| formula | symmetry | method | magnetic moment per atom [μB/atom] |
|---|---|---|---|
| Cl8 Cs1 H2 Mo1 | P-1 | r2SCAN+U+rVV10 | 0.0 |
| Cd1 I1 Mg2 O6 | R3 | r2SCAN | 0.0 |